MgZnO2 (space group P-4m2, #115), -2% uniaxial deformation along [001] | DFT (r2SCAN) | mean transverse strain: 0.848 %
InGa3As4 (space group R3m, #160) | PET-OMat-S (machine-learned potential) | lowest optical phonon at the zone centre (negative if imaginary): 37.84 cm⁻¹
KHI2 (space group R-3m, #166) | optPBE-vdW | lowest optical phonon at the zone centre (negative if imaginary): 40.55 cm⁻¹
SrIr3B2 (space group P6/mmm, #191) | DFT (r2SCAN) | lattice constant a: 5.687 Å | lattice constant c: 2.933 Å | density: 13.86 g/cm³ | mean distance to the nearest neighbour: 2.324 Å
HfSn2GeO8 (space group Cmm2) | LMBJ | computed band gap: 3.89 eV
CaTaP2 (space group R-3m, #166) | DFT-PBEsol | formation energy: -0.96 eV per atom
KNa3S2 (space group P-4m2) | DFT-PBEsol | elastic constant C33: 48.22 GPa | elastic constant C44: 7.02 GPa | Poisson's ratio (Hill average): 0.314 | longitudinal speed of sound in a polycrystal: 4.684 km/s | transverse speed of sound in a polycrystal: 2.438 km/s | elastic Debye temperature: 275.6 K
NaMoGa2F6 (space group Fm-3m, #225) | hybrid DFT (HSE06) | formation energy: -2.18 eV per atom
CsRbTe (space group P4/nmm, #129) | PET-OMAD-S (machine-learned potential) | formation energy: -1.01 eV per atom
Cs2Na2HgAs2 (space group R-3m, #166) | PBEsol+SOC | elastic constant C33: 26.47 GPa | elastic constant C44: 1.01 GPa | Poisson's ratio (Hill average): 0.408 | longitudinal speed of sound in a polycrystal: 2.095 km/s | transverse speed of sound in a polycrystal: 0.827 km/s | elastic Debye temperature: 83.77 K
MgHg4SSe4 (space group R3m, #160) | r²SCAN+rVV10+SOC (remark: doubtful: it includes the strain energy of another functional's geometry) | formation energy: -0.48 eV per atom
Mg6LaTi (space group P4/mmm, #123) | BLYP (remark: not the ground state) | density of states within about 0.2 eV of the Fermi level: 0.646 states/eV per atom | spin polarisation near the Fermi level: 9.62 % | largest spin moment on one atom: 1.194 μB